First-principles data

When Al_Ca^× in CaPt4Al6 (P-6m2, #187) (relative to the pure elements, supercell of 66 atoms) is calculated with DFT-PBEsol, the E_f is 2.56 eV.
When a neutral Sr vacancy (9-fold site) in BaSr3Pd (I4mm) (25-atom cell) is calculated with DFT-r2SCAN, the average outward displacement of the defect's nearest neighbors is -0.068 angstrom and the largest displacement of a host atom is 0.429 angstrom.
When F_i^× in SrRuIrO6 (P312, #149) (27-atom simulation cell) is calculated with optB86b-vdW (remark: doubtful: the moment doesn't fit the electron count, so bands are partly filled on this k-mesh), the net μ_spin per cell is 2.315 μ_B and the largest atomic spin magnetic moment is 0.635 μ_B.
When V_La^× in La2Ir3PtSn4 (P-4m2, #115) (relative to the pure elements, supercell of 30 atoms) is calculated with r²SCAN+SOC (remark: doubtful: it includes the strain energy of another functional's geometry), the E_f is 4.55 eV.
We ran AM05 on Au_Rh (site 1 of 3) in Sc2Ir3Rh3B4 (P2/m, #10) (substitution level 1/6) and found that its density of states within about 0.4 eV of the Fermi energy is 0.405 states/eV per atom.
When a sheet of Zr3S2Se4 is calculated with mBEEF, the conduction band minimum below the vacuum level is 5.27 eV.
We ran DFT-PBEsol on ScTiCo8Au2 (P-4m2, #115) and found that its net magnetic moment μ is 0.84 μB per atom.
When D022 niobium trialuminide is calculated with TM, the density of states within about 0.4 eV of the Fermi energy is 0.180 states/eV per atom.
We ran DFT-PBEsol on Pt_Ir (next to 4 Ir and 4 Ni) in La2Ir5Ni5 (Pmmm, #47) (substitution level 1/10) and found that its density of states within about 0.4 eV of the Fermi energy is 0.944 states/eV per atom.
When V_Pt^× in ZrPtPd2 (P4/mmm, #123) (relative to the pure elements, supercell of 32 atoms) is calculated with r²SCAN+SOC, the E_f is 2.70 eV.
We ran DFT (LDA) on Sn4Si3Ge5 (Cm, #8) and found that its density of states within about 0.4 eV of the Fermi energy is 0.102 states/eV per atom.
We ran r²SCANh on V_S^× (site 2 of 2) in In7GaSe6S2 (P3m1, #156) (48-atom simulation cell) and found that its computed largest E_g near the Fermi energy is 1.151 eV and its computed electronic gap between occupied and empty levels is 1.151 eV.
We ran DFT-HSE06 on alpha-wolfram and found that its density of states within about 0.4 eV of the Fermi energy is 0.351 states/eV per atom, its arithmetic mean of the Voigt and Reuss shear moduli is 151.8 GPa, its VRH Young's modulus is 394.6 GPa, its stiffness matrix element C11 is 535.6 GPa, its stiffness matrix element C12 is 224.1 GPa and its stiffness matrix element C44 is 149.2 GPa. As measured, W (Im-3m) has a shear modulus of 152 GPa (single crystal, same in all crystal directions), a Young's modulus of 400 GPa (wire), a C11 of 522.39 GPa (cubic, single crystal, 297 K), a C12 of 198 GPa (cubic, single crystal, 293 K) and a C44 of 151.4 GPa (cubic, single crystal, 293 K).
When FrRhF6 (R-3, #148) is calculated with DFT-r2SCAN, the enthalpy of formation is -2.07 eV atom⁻¹.
We ran DFT-PBEsol on V_Zn^× (site 5 of 6) in ordered Mg0.25Zn0.75S (P3m1, #156) (relative to the pure elements, supercell of 48 atoms) and found that its E_f is 4.31 eV.
When the (110) face of Zr3AuC (Cmcm, #63) (d_slab = 12.9 Å) is calculated with DFT-PBEsol, the density of states within about 0.2 eV of the Fermi energy is 0.695 states/eV per atom.